{"formula": "Si", "case": "nitrogen-vacancy complex (N_Si–V_Si), charge 0, spin 1/2, about Cs symmetry, nucleus: Si with 3 Si at 2.33 to 2.34 Å, with the most spin", "xc": "HSE", "remark": "the isotropic part lacks core polarization", "A_iso(²⁹Si) [MHz]": -293, "²⁹Si anisotropic HFCC A_aniso (A∥ = A_iso + 2A_aniso) [MHz]": -57.1}
{"formula": "gaseous La2(C4H14NSi2)6 in the saturated vapor over solid La2(C4H14NSi2)6 (C4H14NSi2 has SMILES C[SiH](C)[N-][SiH](C)C)", "case": "crystal of discrete molecules packed in P-1, 2 f.u. in the primitive cell", "xc": "PBE0-D4//rev-vdW-DF2", "remark": "the same calculation in rev-vdW-DF2 missed its lab check on differences between like compounds; melting and decomposition are ignored; this method overstates metal-organics' vapor pressures, on average over tenfold", "gas-phase mole fraction at the 1 Torr saturation temperature": 0.00042}
{"formula": "hydroxylated (101) surface of α-cristobalite SiO2, 4.9 OH nm⁻², all single silanols", "case": "reaction Zn-O-H* + HfCl4 → Zn-O-HfCl3* + HCl (next cycle's ligand exchange; following O-H* + ZnMe2 → O-ZnMe* + CH4 and then O-ZnMe* + H2O → O-Zn(OH)* + CH4; the grafted Zn is bonded to one O and one OH of the surface), A = 1.63 nm² per surface cell", "xc": "transition-state theory on r2SCAN+rVV10", "remark": "this method missed its lab check on barriers; the products lie above the transition state", "common logarithm of the rate constant in s⁻¹ for the adsorbed reactant to cross the barrier at 100 °C": -3.1, "common logarithm of the rate constant in s⁻¹ for the adsorbed reactant to cross the barrier at 200 °C": 0.4, "common logarithm of the rate constant in s⁻¹ for the adsorbed reactant to cross the barrier at 300 °C": 2.7, "common logarithm of the rate constant in s⁻¹ for the adsorbed reactant to cross the barrier at 400 °C": 4.3}
{"formula": "Ru(0001) with O adatoms occupying 25% of the hcp hollow sites in a (2×2) array", "case": "reaction Hf(NMe2)4 → Hf(NMe2)3* + NMe2* (Hf(NMe2)4 = tetrakis(dimethylamido)hafnium), A = 1.01 nm² per cell", "xc": "RPBE//r2SCAN+rVV10", "remark": "r2SCAN+rVV10 missed its lab check on barriers; crowded by its periodic images; the saddle may be that of another motion", "activation energy from the adsorbed state [eV]": 0.27, "energy of the transition state with respect to the separated reactants [eV]": 1.06}
{"formula": "aqueous conversion of [Ba(NO3)(H2O)8]⁺ (distorted capped square antiprismatic, singlet, ligand bound by 1 O) to [Ba(NO3)(H2O)6]⁺ (dodecahedral, singlet, ligand bound by 2 O)", "case": "balanced by liquid water; ligand, in any protonation state: nitrate", "xc": "ωB97M-V/SMD//B3LYP-D4 with no outer waters", "remark": "not checked against measurements", "standard Gibbs free energy change at 25 °C [kJ mol⁻¹]": -14.6}
{"formula": "a-HfO2 (6.7 OH/nm²)", "case": "reaction O-H* + Hf(NMe2)4 → O-Hf(NMe2)3* + HNMe2 (Hf(NMe2)4 = tetrakis(dimethylamido)hafnium) at a full inhibitor layer of trichloro(propyl)silane (bound by Si(nPr)Cl3 + H* → SiC3H7Cl2* + HCl; 2.5 per nm²), less one molecule per cell,, A = 1.19 nm² per cell", "xc": "ωB97M-V//r2SCAN+rVV10", "remark": "not checked against measurements; a surface atom is drawn up, over an unknown barrier; from a constrained structure, not a true saddle; one patch of a glass that a learned potential made; the top may be a constrained point on the way into the layer", "energy of the transition state with respect to the separated reactants [eV]": 0.14, "activation energy from the adsorbed state [eV]": 1.26, "ΔE‡ shift of the TS level by the inhibitor (inhibited − uninhibited, best site on each) [eV]": 2.27}
{"formula": "InGaZnO4", "sg": "P2/m", "case": "Co on Ga's site, Ga and Zn ordered in rows, charge +1, spin 3/2, about Cs symmetry", "xc": "DD-PBE0 on HSE06 geometries", "remark": "the ground state is unsure", "total spin-up minus spin-down population of the Co atoms [electrons]": 2.52, "total spin-up minus spin-down population of the Ga atoms [electrons]": 0.01, "total spin-up minus spin-down population of the In atoms [electrons]": 0.00, "total spin-up minus spin-down population of the O atoms [electrons]": 0.44, "total spin-up minus spin-down population of the Zn atoms [electrons]": 0.03}
{"formula": "amorphous Si3N4, surface groups: 4.3 NH2/nm² + 4.3 NH/nm²", "case": "reaction N-H* + MoOF4 → N-MoOF3* + HF, A = 1.16 nm², P = 10 Pa", "xc": "transition-state theory on optB88-vdW//r2SCAN+rVV10", "remark": "r2SCAN+rVV10 missed its lab check on sticking probabilities; its edge-sharing tetrahedra may be unusually reactive; one patch of a glass that a learned potential made; the slab has a lower form; with estimated vibrations", "log10(k_−1/s⁻¹) for the reverse step at 250 °C": 10.3, "log10 of the reactive sticking probability at 250 °C": 0.0}
{"formula": "clean (110) facet of W", "case": "isopropoxodimethylaluminium adsorbed on a full inhibitor layer of acetylacetone (enol) (bound by Hacac → C5H7O2* + ½ H2; 2.7 per nm²), A = 1.48 nm², P = 10 Pa", "xc": "transition-state theory on r2SCAN+rVV10", "remark": "not checked against measurements; with estimated vibrations", "common logarithm of the fraction of sites occupied by the intact molecule at equilibrium at 250 °C, disregarding reactions": -8.6}
{"formula": "amorphous mixed oxide of indium, gallium and zinc in the atomic proportions 3:1:1", "case": "In atom (bonded to 5 O and 1 H; to 6 O without the defect; 1.92 Å from the defect) at interstitial H (charge -1; as H on metal; nearest metals In at 1.9 Å, In at 1.9 Å, Ga at 2.7 Å, Zn at 3.0 Å and Zn at 3.0 Å)", "xc": "HSE06 on r2SCAN geometries", "remark": "such values missed their lab check, which had only other elements; a learned potential made the glass; usually not the lowest form at this charge; includes a lasting rearrangement of the glass", "¹¹⁵In C_Q [MHz]": -163}
{"formula": "decomposition of adsorbed (CH3)3CNH to adsorbed (CH3)3CN and adsorbed H on the nitrogen-terminated (10-11) face of ε-TaN", "xc": "optB88-vdW//rev-vdW-DF2", "remark": "not checked against measurements", "reaction energy relative to isolated adsorbed species, without coadsorbate interactions [eV]": -0.93}
{"formula": "amorphous GeO2", "case": "reaction Ge-O + H2 → Ge-H + H-O of one molecule with one Ge-O bond, at one 1.74 Å bond picked as typical, with the attacked Ge bonded to 4 O, and the leaving O to 2 Ge at an angle of 126° to the bond", "xc": "r2SCAN+rVV10", "remark": "barely checked against measurements; a learned potential made the glass; probably about 0.2 eV too low, to judge by coupled cluster on molecules; reducing the cations instead may be far more favourable", "transition-state energy relative to the gas-phase molecule and pristine glass [eV]": 2.06, "E_act with respect to the molecule's most favorable state next to the bond [eV]": 2.15}
{"formula": "MgO", "sg": "Fm-3m", "case": "C on O's site", "xc": "HSE", "d_min(C–O), q = +6 [angstrom]": 1.28, "off-center displacement of C (charge state +6) [angstrom]": 2.11, "d_min(C–O), q = +4 [angstrom]": 1.45, "off-center displacement of C (charge state +4) [angstrom]": 1.78, "d_min(C–Mg), q = +1 [angstrom]": 2.24, "off-center displacement of C (charge state +1) [angstrom]": 0.00}
{"formula": "electron-induced dipolar dissociation of gaseous HfF2(NH3) into F⁻ and HfF(NH3)⁺", "xc": "B2GP-PLYP-D3(BJ)//ωB97X-D3(BJ)", "remark": "not checked against measurements; the spin-orbit correction may lower a closed shell slightly too much", "minimum energy thermochemically required for the reaction at 0 K [eV]": 9.29}
{"formula": "amorphous InGaO_x (In/Ga = 2/1)", "case": "12 non-hydroxyl O atoms (those within 4 Å of the defect) at interstitial H (charge +1; as a hydroxyl; nearest metals In at 2.6 Å, In at 2.6 Å, In at 2.9 Å, In at 3.2 Å and Ga at 3.4 Å)", "xc": "r²SCAN", "remark": "not checked against measurements; a learned potential made the glass; without the cell's charged background, about 0.2 eV higher per unit of positive charge", "average initial-state O 1s BE shift vs. the same atoms in the defect-free cell [eV]": 0.07}
{"formula": "L10 TiGa", "sg": "P4/mmm", "case": "r2SCAN structure", "xc": "r2SCAN+SOC + Boltzmann transport with a constant mean free path", "remark": "not checked against measurements", "transverse orbital magnetoresistance Δρ/ρ at Bλ = 100 T nm (averaged over three axes) [%]": 0.51, "transverse orbital magnetoresistance Δρ/ρ at Bλ = 1000 T nm (averaged over three axes) [%]": 19, "longitudinal orbital magnetoresistance Δρ/ρ at Bℓ = 100 T nm, averaged over three axes [%]": 0.29, "longitudinal orbital magnetoresistance Δρ/ρ at Bℓ = 1000 T nm, averaged over three axes [%]": 8.1}